First-principles data

Formula & Symmetry & Functional & V/N [Å³ per atom] \\
\hline
MnCu3Te4 & P-43m & WC & 23.4 \\
Ir-Rh-Pt compound IrRh2Pt12 & I4/m & PET-OMat-S (machine-learned potential) & 15.3 \\
MgHg4STeSe3 & Pm & r2SCAN meta-GGA & 29.5 \\
hafnium vanadium antimonide Hf6VSb2 & P-62m & r2SCAN meta-GGA & 21.1 \\
zirconium tin selenide ZrSnSe4 & P2/m & r2SCAN+D3(BJ) & 26.1 \\
In2Al2PAs3 & P-4m2 & PET-OMat-S+D3(BJ) (machine-learned potential) & 24.8 \\
Hf-Zr-Ga-Bi compound Hf3Zr3GaBi2 & P-62m & GGA-PBEsol & 21.7 \\
Y-Co-Pd compound Y4CoPd & C2/c & SevenNet-l3i5 (machine-learned potential) & 24.9 \\